Calculated properties

Ag2 B1 Ga1 S4 (I-4) | DFT-PBEsol | electron effective mass: 0.19 electron masses
Cd1 Sn1 Te4 Zn2 (I-4) | DFT-PBEsol | electron effective mass: 0.23 electron masses